Task: estimate the r²SCAN shifted to the HSE06 gap result for Na2AgYF6 (P21/c, monoclinic).
Answer: refractive index at 589 nm (along b) 1.46, refractive index at 589 nm (nearly perpendicular to the ab plane) 1.46 and refractive index at 589 nm (at 3° from a) 1.47

Task: estimate the r²SCAN+U shifted to the HSE06 gap result for MgGaMoO4 (Imma).
Answer: refractive index at 589 nm (along a) 2.22, refractive index at 589 nm (along b) 2.09 and refractive index at 589 nm (along c) 2.10

Task: estimate the r²SCAN+rVV10 shifted to the HSE06 gap result for RbInSnBr6 (P312, trigonal).
Answer: refractive index at 589 nm (across c) 2.01 and refractive index at 589 nm (along c) 1.96

Q: What does r²SCAN+rVV10 shifted to the HSE06 gap give for C13H9BrO (P-1, triclinic)?
A: The refractive index at 589 nm (at 4° from b) is 1.61, the refractive index at 589 nm (at 18° from a) is 1.95 and the refractive index at 589 nm (at 27° from c) is 2.13.

Task: estimate the r²SCAN+U shifted to the HSE06 gap result for MnGe(BO3)2 (R-3, rhombohedral).
Answer: refractive index at 589 nm (across c) 1.84 and refractive index at 589 nm (along c) 1.76

Task: estimate the r²SCAN shifted to the HSE06 gap result for AgMg2Nb2O8 (P-1, triclinic).
Answer: refractive index at 589 nm (at 35° from b) 2.17, refractive index at 589 nm (at 19° from a) 2.52 and refractive index at 589 nm (at 17° from c) 2.61

Task: estimate the r²SCAN+U shifted to the HSE06 gap result for MnTi2GeO6 (R3, rhombohedral).
Answer: refractive index at 589 nm (across c) 2.77 and refractive index at 589 nm (along c) 2.63

Q: What does r²SCAN+rVV10 shifted to the HSE06 gap give for KTb(C2O4)(SO4)·H2O (P21/c, monoclinic)?
A: The refractive index at 589 nm (at 4° from a) is 1.64, the refractive index at 589 nm (along b) is 1.66 and the refractive index at 589 nm (nearly perpendicular to the ab plane) is 1.68.

Q: What does r²SCAN shifted to the HSE06 gap give for Y2CrO6 (I-42m, tetragonal)?
A: The refractive index at 589 nm (across c) is 2.16 and the refractive index at 589 nm (along c) is 2.19.

Q: What does r²SCAN shifted to the HSE06 gap + SOC give for BiIn2Se4I (Pnma, orthorhombic)?
A: The refractive index at 589 nm (along a) is 3.54, the refractive index at 589 nm (along b) is 3.87 and the refractive index at 589 nm (along c) is 3.32.

Task: estimate the r²SCAN+rVV10 shifted to the HSE06 gap result for La2YAuTe5 (Cmc21, orthorhombic).
Answer: refractive index at 589 nm (along a) 3.91, refractive index at 589 nm (along b) 3.97 and refractive index at 589 nm (along c) 4.06

Q: What does r²SCAN+rVV10 shifted to the HSE06 gap give for Y2InCl7 (Pnma, orthorhombic)?
A: The refractive index at 589 nm (along a) is 1.93, the refractive index at 589 nm (along b) is 1.97 and the refractive index at 589 nm (along c) is 1.95.